Simulation summary

(101) surface of α-cristobalite SiO2 with 4.9 Q³ silanols/nm², band of the O-H stretch of OH bonded to Hf (the highest in wavenumber of 3 such; one mode per cell) at the reacting site before the step Hf-O-H* + AlMe3 → Hf-O-AlMe2* + CH4 (earlier: HfCl4 binds at O-H and loses Cl as HCl, then H2O replaces the grafted group's Cl with OH, releasing HCl (three times)), computational cell 1.6 nm² in area by DFT (PBEsol) (remark: not checked against measurements; rough, from few k-points) → per-cell infrared absorption intensity summed over x and y in the surface plane 78 km/mol